Computed values

ZnIn4Ga (No. 97), (101) surface plane, top layer a half-occupied layer of In, then Ga by r2SCAN -> work function Φ 4.13 eV